{"compound": "BaCuScSe₃", "space_group": "Cmcm", "method": "r²SCAN+rVV10", "volume [Å³ per atom]": 23.7}
{"compound": "DyIr₄B₄", "space_group": "P4₂/n", "method": "DFT (PBE)", "volume [Å³ per atom]": 12.9}